Simulation summary

(100)-oriented rutile CrO2 surface, d_slab = 11.1 Å / PBE / net magnetic moment: 0.67 μB per atom
CrSeTe (P3m1), free-standing 2D crystal, 2-layer-thick film / rev-vdW-DF2 / net magnetic moment: 0.79 μB per atom
(010)-oriented FeLa2O2S2 surface (C2/m), d_slab = 3.9 Å / PBEsol / net magnetic moment: 0.57 μB per atom
(100)-oriented MnRbSb surface (P4/nmm), d_slab = 6.9 Å / PBEsol (remark: not the ground state) / net magnetic moment: 1.00 μB per atom